Computed values

gallium dangling bond back-bonded to three nitrogen atoms near the interface of SiO2 with the (1-100) surface of GaN, 0.7 Å into the GaN from interface 1, total charge +1, reaction: Ga-H + H on an anion → bare Ga + H2; DFT (r2SCAN) (remark: one path at one site in one model; the H2 is bound to the site; the end is hardly a minimum; only H's modes are counted, with one too many at the saddle; not checked against measurements); ZPE(TS) − ZPE(initial state), H isotope: -0.077 eV; zero-point vibrational energy (ZPVE) correction to the forward barrier height, deuterium case: -0.054 eV; zero-point energy correction to the reverse barrier for hydrogen: -0.017 eV; zero-point correction to the reverse barrier with deuterium: -0.012 eV; ΔE_ZPE (reaction, H): -0.060 eV; difference in zero-point energy between products and reactants, with deuterium: -0.042 eV
wurtzite zinc(II) oxide, cobalt-on-zinc substitution, neutral charge state, spin moment 3 μB, defect density 1×10²⁰ cm⁻³, orientationally averaged; r2SCAN + T-matrix and Boltzmann transport (remark: this method missed its lab check; leaves out scattering by the defect's spin or reorientation; the change in the bonds probably reaches beyond the atoms calculated); lattice thermal conductivity at 300 K with defect scattering from the mass difference only: 47.9 W m-1 K-1; lattice thermal conductivity κL at 300 K including only the force-constant perturbation of the defect: 47.7 W m-1 K-1
Al8SbAs7 (F-43m, no. 216), gold-on-aluminum substitution, ordered alloy, 16e site, 3 As + 1 Sb neighbours at a mean 2.49 Å; DD-RSH-CAM (remark: spin-orbit coupling matters here, and is left out; may be too deep; less sure for a partly filled d or f shell; a charge may not be stable); trap level Et − Ev (2−/1−): 1.50 eV; trap depth Ec − Et (2−/1−): 0.29 eV
dangling O bond (one Ge back-bond) in the near-interface region of GeO2 on Ge(110), 1.8 Å into the amorphous GeO2 from interface 1, total charge 0, reaction: O-H → bare O + H in a nearby bond; HISS + transition-state theory with a kT/h prefactor (remark: one path at one site in one model; not checked against measurements); log10(k_forward [s⁻¹]), ZPE included, at 125 °C: -27.3; log10(k_forward [s⁻¹]), ZPE included, at 400 °C: -10.6
AlN(10-10) surface with each top-layer Al capped by one NH2 and each top-layer N by one H, band of the bend of NH bonded to Al and Hf (mixed with the antisymmetric Hf-N stretch of NH2 bonded to Hf; the lower in wavenumber of 2 such; one mode per cell) at the reacting site after the step N-H* + N-Hf(NH2)3* → (N)2Hf(NH2)2* + NH3 (earlier: HfCl4 binds at N-H and loses Cl as HCl, then NH3 replaces the grafted group's Cl with NH2, releasing HCl (three times)), 0.9 nm² per periodic cell; r2SCAN+rVV10 (remark: not checked against measurements; the product may have lower forms); per-cell infrared absorption intensity for light polarized normal to the surface: 0.3 km/mol
F on O's site in amorphous Ga-Zn oxide (Ga:Zn = 2:1), at an O site originally bonded to Ga at 1.83 Å, Ga at 1.84 Å, Zn at 2.02 Å; HISS (remark: a learned potential made the glass; not checked against measurements; one site in one model); Fermi level, counted upwards from the conduction band minimum, at which the ion takes two electrons and parts into a neutral O vacancy and a distant ion (charge +1): -0.06 eV
solid C9H19BN2 (SMILES [BH3-]c1n(C(C)C)cc[n+]1C(C)C), molecular crystal, space group P21/c, 4 formula units per primitive cell; r2SCAN-D4//rev-vdW-DF2 (remark: the same calculation in rev-vdW-DF2 missed its lab check on differences between like compounds; melting and decomposition are ignored; a very soft mode may overstate the entropy and pressure); base-10 logarithm of the vapor pressure in Pa at 25 °C: 0.1; base-10 logarithm of the vapor pressure in Pa at 50 °C: 1.4; base-10 logarithm of the vapor pressure in Pa at 100 °C: 3.6; base-10 logarithm of the vapor pressure in Pa at 150 °C: 5.2; T_subl at p_sat = 1 Torr: 338 K
Ge (Fd-3m), ordered alloy with S on 1 of 16 Ge sites, neutral Ge15S cell of symmetry F-43m, in shear on (111) along [11-2], other stresses relaxed; DFT (r2SCAN); E_strain at shear strain γ = 1.4%: 0.4 meV/atom; E_strain at shear strain γ = 3.5%: 2.5 meV/atom; E_strain at shear strain γ = 7%: 9.4 meV/atom; E_strain at shear strain γ = 10.5%: 19.7 meV/atom; E_strain at shear strain γ = 14%: 32.8 meV/atom; E_strain at shear strain γ = 17.5%: 48.6 meV/atom